First-principles data

rutile GeO2 in P42/mnm, Ni on Ge's site, charge -2, spin 1, about D2h symmetry, nucleus: Ge with 6 O at 1.81 to 1.96 Å, 3.39 Å from the atom with the most spin, mean of 4 alike by PBEsol on HSE06 geometries → quadrupole coupling eQVzz/h of ⁷³Ge -11.0 MHz, net spin on the atom (in its Voronoi cell) 0.002 electrons